DFT results

willemite-II silicon nitride, -3% (110) biaxial strain / GLLB-SC (remark: doubtful) / electron band mass: 0.62 mₑ [observed: Si3N4 (amorphous): electron mass 0.5 m_e (film, approximate value)]